First-principles data

- P42/nmc Nb4O5(201) on P-3m1 MgAl2C2(0001): r2SCAN+rVV10 (remark: this method failed a lab check: work of separation) work of separation 2.72 J/m²
- monoclinic La2Si2O7 (001) on 4H-CdBr2 (0001) [4H polytype]: r2SCAN+rVV10 work of separation 0.351 J/m², shortest distance across 2.14 Å, interface dipole -0.323 eV
- hexagonal BeO (10-10) on orthorhombic BaCu2Se2 (100): r2SCAN+rVV10 work of separation 0.757 J/m², shortest distance across 2.28 Å, interface dipole 1.11 eV
- cubic RbI (100) on scheelite CaWO4 (001): r2SCAN+rVV10 work of separation 0.438 J/m², shortest distance across 2.96 Å, interface dipole -0.609 eV
- body-centered tetragonal In (101) on cubic ScAl3 (111): r2SCAN+rVV10 work of separation 1.58 J/m², shortest distance across 2.84 Å, contact potential -0.378 eV
- cubic SrS (100) on monoclinic XeF3 (11-1): r2SCAN+rVV10 work of separation 2.19 J/m², shortest distance across 2.20 Å, interface dipole -3.11 eV
- tetragonal Ti5Te4 (110) on trigonal SnS2 (0001): r2SCAN+rVV10 (remark: this method failed a lab check: work of separation) work of separation 0.490 J/m²
- 4H SiC (0001)B on cuprite Cu2O (111), lattice match 2: r2SCAN+rVV10 work of separation 2.79 J/m², shortest distance across 1.90 Å
- P-3m1 MgBr2(0001) on P63/mmc BN(0001): r2SCAN+rVV10 work of separation 0.254 J/m², shortest distance across 3.42 Å, interface dipole 0.129 eV
- cubic PbTe (100) on cubic KBr (100): r2SCAN+rVV10 work of separation 0.394 J/m², shortest distance across 3.44 Å, interface dipole 0.895 eV
- trigonal HfTe2 (0001) on cubic LaRh2 (111): r2SCAN+rVV10 work of separation 1.49 J/m², shortest distance across 2.49 Å, contact potential 1.91 eV
- P-3m1 Tm2O2S(0001) on P63/mmc MoSe2(0001): r2SCAN+rVV10 work of separation 0.381 J/m², shortest distance across 3.16 Å, interface dipole 0.0417 eV
- rhombohedral InSe (0001) on orthorhombic Na2PtO2 (001): r2SCAN+rVV10 work of separation 0.336 J/m², shortest distance across 2.94 Å, interface dipole 1.33 eV
- monoclinic Pt5Se4 (001) on tetragonal CuAl2 (101): r2SCAN+rVV10 work of separation 1.75 J/m², shortest distance across 2.41 Å, contact potential 0.680 eV
- Fm-3m Ca(100) on P4/nmm ThOS(001): r2SCAN+rVV10 (remark: this method failed a lab check: work of separation) work of separation 1.13 J/m²
- rhombohedral LaCuO2 (01-12) on cubic Ge (100): r2SCAN+rVV10 work of separation 0.967 J/m², shortest distance across 1.89 Å, interface dipole -1.80 eV